Computed values

formula  space group  theory  result
Ba2MgGa3Ge4  P-4m2  r²SCAN  intraband plasma frequency 4.76 eV; Fermi-surface rms average of v_F 8.77 ×10⁵ m/s; ρλ 21.2 ×10⁻¹⁶ Ω m²; minimum plasma frequency 1.02 eV; largest principal plasma frequency 5.79 eV; ρ_0λ along the best axis 14.6 ×10⁻¹⁶ Ω m²
CaY2HfAs4  P2/m, #10  r²SCAN  L* (CIELAB colour) 69; a* -2; b* (CIELAB color) 3; metric chroma C*_ab 3
Y3Ir2Zn9  Immm, #71  r²SCAN  volume per atom 17 Å³ per atom
Cm  Fm-3m, #225  r²SCAN  Cm-site μ_spin magnitude (incl. SO coupling) 7.10 μB
LiPuVF6  P-31c  r2SCAN+U  opposite-spin valence band edge below the VBM 5.34 eV; CBM offset between the two spin channels 1.61 eV
BaSrSb  P4/nmm, #129  r2SCAN+rVV10  formation energy from the elements -1.1 eV per atom
KMg2MoF8  C2/m, #12  HSE06  maximum absolute local magnetic moment on Mo (atomic-sphere integration) 1.75 μB
RhGe  P21/c  r²SCAN  EFG V_zz (Rh) 3.95 ×10²¹ V/m²; EFG asymmetry (Rh) 0.74; EFG V_zz (Ge) -8.36 ×10²¹ V/m²; EFG asymmetry (Ge) 0.82; magnitude of e²qQ/h at the Ge site 39.6 MHz; highest zero-field quadrupole resonance frequency of the Ge nuclei 6.23 MHz
Cs2CeCo2O6  R-3m, #166  r2SCAN+U  magnetic moment per atom 0.0 μ_B/atom
Ca2Pt2Zn3  C2/m  r²SCAN  D(E_F) 0.45 per eV per atom
Rb2PtBr3Cl  Amm2  r2SCAN+rVV10  hole eff. mass (a direction) 2.8 m_0; hole effective mass along the c axis 30 m_0; m_h* along b 34 m_0
Rb2ZnF6  Fm-3m  HSE06  maximum absolute local magnetic moment on Zn (atomic-sphere integration) 0.42 μB; maximum absolute local magnetic moment on F (atomic-sphere integration) 0.26 μB
Cs3PmAc2Te6  C2/m, #12  r2SCAN+rVV10 shifted to the HSE06 gap  index of refraction at 589 nm for light polarized perpendicular to the ab-plane 2.48; index of refraction for b-polarized light (589 nm) 2.65; a-axis refractive index at 589 nm 2.65
inverse Heusler Fe2CuAl  -  r²SCAN  formation energy from the elements -0.1 eV per atom
ScIrSi2  Pnma, #62  r²SCAN  DOS at E_F with SOC 0.14 per eV per atom; atomization energy per atom with SOC 5.85 eV per atom
MnNiZn2  I4/mmm, #139  r²SCAN  L* (CIELAB colour) 77; a* 0.00; b* (CIELAB color) 0.00; metric chroma C*_ab 0.00
NH4ZrF5·H2O  P21/c, #14  r2SCAN+rVV10  O 2p orbital occupancy per atom 5.0; occupied O 2p band centre relative to the VBM -2.46 eV; F 2p orbital occupancy per atom 5.6; occupied F 2p band centre relative to the VBM -1.81 eV
Y3BiSe6  P21/m  HSE06  computed electronic band gap 2.1 eV
C7H10Cl3NO4  P31, #144  r2SCAN+rVV10  mean Bader effective charge Q_B of C 0.65 e; mean Bader effective charge Q_B of H 0.21 e; mean Bader effective charge Q_B of O -1.25 e; mean Bader effective charge Q_B of N -1.09 e; mean Bader effective charge Q_B of Cl -0.18 e
L21 DyAg2In  -  r²SCAN  ε′(633 nm) 0.90; imaginary part of the dielectric constant at a wavelength of 633 nm 22
Rb2CeScS4  P2/m  r2SCAN+rVV10  magnetisation μ_0M 0.054 T
La6ZnGe2  Immm, #71  r²SCAN  mean Bader effective charge Q_B of La 0.82 e; mean Bader effective charge Q_B of Zn -1.65 e; mean Bader effective charge Q_B of Ge -1.64 e
ScHfPt2  Cmcm, #63  r²SCAN  volume per atom 18 Å³ per atom
La2PdZn4Al3  P-4m2, #115  r²SCAN  ε″ (interband, 0.5 eV) 84; ε″ (interband, 0.75 eV) 45; ε″ (interband, 1 eV) 31; ε″ (interband, 1.25 eV) 30; ε″ (interband, 1.5 eV) 29; ε″ (interband, 2 eV) 20
CsKZn2Sb2  P-3m1, #164  r2SCAN with spin–orbit coupling  SOC-corrected r2SCAN band gap 0.78 eV
SrPt2Cu3  P6/mmm  r²SCAN  volume-normalised absorption cross-section of a small spherical particle in water over 400–700 nm 22 μm²/μm³; volume-normalised absorption cross-section of a small spherical particle in water over 700–1350 nm 6.2 μm²/μm³
Ni2CuIn  I4/mmm, #139  r²SCAN  Ni 3d orbital occupancy per atom 9.0; centroid of the occupied Ni 3d PDOS (E_F = 0) -1.59 eV; Cu 3d orbital occupancy per atom 9.7; centroid of the occupied Cu 3d PDOS (E_F = 0) -2.98 eV; In 5s orbital occupancy per atom 1.3; centroid of the occupied In 5s PDOS (E_F = 0) -6.69 eV
As2SeS2  R-3m, #166  r2SCAN+rVV10  energy separation ΔE to the next valence band 0.28 eV
Cs3Rb2OsO6  C2/m, #12  r²SCAN  magnetic moment per atom 0.1 μ_B/atom
Th6As2P3S  C2/m, #12  r2SCAN+rVV10  centroid of the occupied As 4p PDOS (E_F = 0) -3.10 eV; P 3p orbital occupancy per atom 3.6; centroid of the occupied P 3p PDOS (E_F = 0) -3.35 eV; S 3p orbital occupancy per atom 4.4; centroid of the occupied S 3p PDOS (E_F = 0) -5.09 eV
CaCuF6  R-3m  r²SCAN  magnetisation μ_0M 0.13 T; degree of spin polarisation at the Fermi energy 100 %
ScFeBC  P4/nmm, #129  r²SCAN  ε″ (interband, 3 eV) 12; ε″ (interband, 5 eV) 6.8